DFT results

Calculations on K2Na3TlBr6 (#12) with r2SCAN+rVV10 yield a mean Bader basin volume V_Bader of K of 21.4 Å3, a mean Bader basin volume V_Bader of Na of 9.9 Å3, a mean Bader basin volume V_Bader of Tl of 32.1 Å3 and a mean Bader basin volume V_Bader of Br of 43.1 Å3. With r2SCAN+rVV10, we obtain for C6H15Cl2N (P-1) a mean Bader basin volume V_Bader of C of 8.8 Å3, a mean Bader basin volume V_Bader of H of 5.9 Å3, a mean Bader basin volume V_Bader of N of 8.6 Å3 and a mean Bader basin volume V_Bader of Cl of 32.6 Å3. Calculations on Cs4NpPu3Se8 (#166) with r2SCAN+rVV10 yield a mean Bader basin volume V_Bader of Cs of 38.0 Å3, a mean Bader basin volume V_Bader of Np of 22.6 Å3, a mean Bader basin volume V_Bader of Pu of 22.2 Å3 and a mean Bader basin volume V_Bader of Se of 37.3 Å3. Calculations on PrNi9In2 (#127) with r²SCAN yield a mean Bader basin volume V_Bader of Pr of 18.5 Å3, a mean Bader basin volume V_Bader of Ni of 12.6 Å3 and a mean Bader basin volume V_Bader of In of 16.3 Å3.